First-principles data

* ZrO2 (Pca21), Li on Zr's site: DD-RSH-CAM (remark: a charge may not be stable; a further charge may be stable) highest stable defect charge state 2 e
* monoclinic HfO2 (P21/c), Nb on Hf's site next to interstitial O, charge 0, spin 1/2, about C1 symmetry, nucleus: Hf with 7 O at 2.05 to 2.26 Å, 3.12 Å from the atom with the most spin: HSE (remark: this charge is never the stable one) local spin population from Voronoi analysis -0.008 electrons, d-orbital spin population in the atom's PAW sphere -0.007 electrons
* quartz (SiO₂) (P3₂21), nearest-neighbor Hf_{Si}–Mg_{Si} pair, charge -1, spin 1/2, about C1 symmetry, nucleus: Hf with 5 O at 1.92 to 2.39 Å, part of the defect, 2.01 Å from the atom with the most spin: PBEsol on HSE06 geometries (remark: HSE06, which gave the structure, may spread the hole too far) local spin population from Voronoi analysis -0.001 electrons
* the gas-phase protolysis Al(CH3O)(CH3)2 + CH3OH → Al(CH3O)2(CH3) + CH4: transition-state theory with Eckart tunneling on PBE0-D3(BJ)//ωB97X-D3(BJ) (remark: the same calculation in ωB97M-V missed its lab check on rates; overstated, as the saddle lies below the reactants) log₁₀ of the second-order rate constant (cm³ molecule⁻¹ s⁻¹) in the infinite-pressure limit at 100 °C -11.9, log₁₀ of the second-order rate constant (cm³ molecule⁻¹ s⁻¹) in the infinite-pressure limit at 200 °C -12.5, log₁₀ of the second-order rate constant (cm³ molecule⁻¹ s⁻¹) in the infinite-pressure limit at 300 °C -12.8, log₁₀ of the second-order rate constant (cm³ molecule⁻¹ s⁻¹) in the infinite-pressure limit at 400 °C -13.0
* Mg in place of one Mo atom 2.3 Å below the Mo/Si-terminated tetragonal MoSi2(110) surface: RPBE on rescaled rev-vdW-DF2 geometries (remark: the same calculation in rev-vdW-DF2 missed its lab check on pure metals) Mg-for-Mo substitution energy vs. solid magnesium and molybdenum 2.88 eV, segregation energy relative to the equivalent site 4.6 Å below the surface (negative if this site is favored) -0.30 eV
* Nb at the coincidence interface of Mo(110) with two sheets of graphene, one solute atom per 1.12 nm², matched at 16:22 surface cells, rotated by 6.2°, graphene strained by -0.1% and -2.6%: r²SCAN+rVV10 (remark: the same calculation in r2SCAN missed its lab check; an idealized interface, with no sites tried inside the graphene) solute-induced change in the work of separation per solute atom in the Rice-Wang model, solute on the Mo side after fracture (negative = embrittling) 0.35 eV, segregation-induced change in ideal work of fracture per unit area, solute ending up on the Mo fracture surface 0.05 J m⁻²
* β-Ga₂O₃, Be_{Ga}, charge 0, spin 1/2, on the Ga site with 4 O at a mean 1.84 Å, about Cs symmetry, nucleus: Ga with 4 O at 1.82 to 1.86 Å, 3.24 Å from the atom with the most spin: r²SCAN on HSE06 geometries nuclear quadrupole coupling constant (NQCC) of gallium-69 -15.7 MHz, local spin population from Voronoi analysis -0.001 electrons
* (0001̄) surface of GaN, hydrogen-terminated away from the reaction site, reaction C2H5* + H* → C2H6(g) (recombinative desorption) at two neighbouring top atoms (N-C2H5 and N-H), H-covered to 0.75 monolayer, 1.05 nm² periodic surface cell: transition-state theory on r²SCAN+rVV10 (remark: this method missed its lab check on barriers; a spin crossing wasn't calculated; its electronic state is in doubt) base-10 logarithm of the barrier-crossing rate constant in s⁻¹ at 700 °C -3.0, base-10 logarithm of the barrier-crossing rate constant in s⁻¹ at 900 °C 0.2, base-10 logarithm of the barrier-crossing rate constant in s⁻¹ at 1100 °C 2.5